Calculations on SrBi2ZrO6 (R-3) with DFT (r2SCAN) (remark: doubtful) yield an effective mass of electrons of 0.69 m_0.
With AM05, we obtain for rhombohedral Ca2LaTaO6 (R-3) an effective mass of electrons of 0.84 m_0.
With rVV10, we obtain for rhombohedral Hf3S3Se2Te (R3) an effective mass of electrons of 0.56 m_0.
Calculations on Sc5GaN6 (Pmmm) with DFT (PBEsol) (remark: doubtful: the gap is so narrow that the bands may be inverted) yield an effective mass of electrons of 0.20 m_0.
With DFT (r2SCAN), we obtain for K2AlInO4 (P2/m) an effective mass of electrons of 0.36 m_0.
Calculations on triclinic TlInCl4Br2 (P1) with SCAN+rVV10 yield an effective mass of electrons of 0.71 m_0.
Calculations on tetragonal Cs5AuO2Se (P4/mmm) with LAK yield an effective mass of electrons of 1.00 m_0.
Calculations on monoclinic Mg2Cd2TeS3 (Cm) with r²SCAN+D3(BJ) yield an effective mass of electrons of 0.21 m_0.